First-principles data

reaction of adsorbed Co(CH2CHCH2) with adsorbed H to give adsorbed Co and adsorbed CH3CHCH2 on the Si-terminated (111) surface of CoSi2 by harmonic transition-state theory on optB88-vdW//rev-vdW-DF2 (remark: the same calculation in rev-vdW-DF2 missed its lab check on barriers; the saddle is only one stage's, and another may be higher; DFT didn't follow the whole path) => log10 of the site-normalized forward rate constant in s⁻¹ at unit coverages, 200 °C -1.6, log10 of the site-normalized forward rate constant in s⁻¹ at unit coverages, 300 °C 0.8, log10 of the site-normalized forward rate constant in s⁻¹ at unit coverages, 400 °C 2.5, log10 of the reverse rate constant in s⁻¹ at 300 °C, per site at unit coverages 7.6
dissociation of adsorbed BN into adsorbed B and N on Rh(211) by harmonic transition-state theory on r²SCAN+rVV10//rev-vdW-DF2 (remark: the same calculation in rev-vdW-DF2 missed its lab check on barriers; the slab's lower magnetic state isn't used) => log₁₀ of the forward rate constant kf (s⁻¹) at 200 °C -0.1, log₁₀ of the forward rate constant kf (s⁻¹) at 300 °C 2.2, log₁₀ of the forward rate constant kf (s⁻¹) at 400 °C 3.8, log10 of the reverse rate constant in s⁻¹ at 300 °C, per site at unit coverages 1.1
a-GaZnO (Ga:Zn = 1:2), Ga atom (neighbours O at 1.79, 1.81, 1.85 and 1.91 Å; nearest metal Zn at 2.78 Å; 3.56 Å from the defect) at an O vacancy (charge +1; the missing O was bonded to 2 Ga and 2 Zn; nearest metals Ga at 1.7 Å, Zn at 2.4 Å, Zn at 2.7 Å, Ga at 2.9 Å and Zn at 3.3 Å) by HSE06 on r²SCAN geometries (remark: not checked against measurements; a learned potential made the glass; it may ionize in a larger cell; this method's Ga and In couplings were 30 to 70% too small in two measured radicals; the isotropic part lacks core polarization; this form is never the stable one in HSE06) => ⁶⁹Ga Fermi-contact hyperfine constant 27.8 MHz, ⁶⁹Ga principal HFCC (smallest in magnitude) 25.8 MHz, gallium-69 principal hyperfine parameter A of intermediate magnitude 26.6 MHz, ⁶⁹Ga hyperfine tensor eigenvalue of greatest magnitude 30.9 MHz
β-ZrF4(100) slab with one ZrF4 unit added, reaction Zr(acac)* + F* + Sn(acac)2(g) → Zr(acac)2* + SnF(acac)(g) at the added Zr atom (originally bonded to 6 F), 1.54 nm^2 surface supercell by r²SCAN+rVV10 (remark: not checked against measurements) => energy change on ligand uptake -0.75 eV